DFT results

Task: estimate the r²SCAN+rVV10 result for tetragonal Ti5Re3Cd2 in P4mm (remark: the magnetic order is undecided).
Answer: maximum local magnetic moment 0.55 μ_B, spontaneous magnetization 0.10 T, magnitude of the spin polarisation P at the Fermi energy 17 % and energy of the lowest non-ferromagnetic order relative to the ferromagnetic state 0.0 meV per magnetic atom

Q: What does HSE06 give for orthorhombic MnHfN2 in Pna21?
A: The maximum local magnetic moment is 4.00 μ_B, the spontaneous magnetization is 0.00 T and the energy of the lowest non-ferromagnetic order relative to the ferromagnetic state is -118 meV per magnetic atom.

Q: What does r2SCAN give for rhombohedral SrCa3Ni13 in R3m (remark: the magnetic order is undecided)?
A: The maximum local magnetic moment is 0.58 μ_B, the spontaneous magnetization is 0.00 T, the magnitude of the spin polarisation P at the Fermi energy is 0.00 % and the energy of the lowest non-ferromagnetic order relative to the ferromagnetic state is -1 meV per magnetic atom.

Task: estimate the r2SCAN result for tetragonal NiPd3 in P4/mmm.
Answer: maximum local magnetic moment 1.12 μ_B, spontaneous magnetization 0.40 T, magnitude of the spin polarisation P at the Fermi energy 61 % and energy of the lowest non-ferromagnetic order relative to the ferromagnetic state 29 meV per magnetic atom

In the lab, CaCu3Ti4O12 (Im-3) shows an ordered moment of 1 μB (perovskite-like, powder, for Cu, neutron diffraction).
Q: What does r²SCAN+U give for A-site-ordered perovskite CaCu3Ti4O12?
A: The maximum local magnetic moment is 0.69 μ_B, the spontaneous magnetization is 0.00 T and the energy of the lowest non-ferromagnetic order relative to the ferromagnetic state is -3 meV per magnetic atom.

Task: estimate the r²SCAN+U result for tetragonal Mg5NiPt2O8 in P4/mmm.
Answer: maximum local magnetic moment 1.58 μ_B, spontaneous magnetization 0.00 T, magnitude of the spin polarisation P at the Fermi energy 0.00 % and energy of the lowest non-ferromagnetic order relative to the ferromagnetic state -29 meV per magnetic atom

Task: estimate the r2SCAN result for monoclinic Mn2Fe6GeAs7 in Pm.
Answer: maximum local magnetic moment 3.31 μ_B, spontaneous magnetization 0.15 T, magnitude of the spin polarisation P at the Fermi energy 65 % and energy of the lowest non-ferromagnetic order relative to the ferromagnetic state -57 meV per magnetic atom

Task: estimate the r²SCAN+U result for orthorhombic BaSr5Fe2Ga2O12 in Amm2.
Answer: maximum local magnetic moment 3.75 μ_B, spontaneous magnetization 0.00 T and energy of the lowest non-ferromagnetic order relative to the ferromagnetic state -43 meV per magnetic atom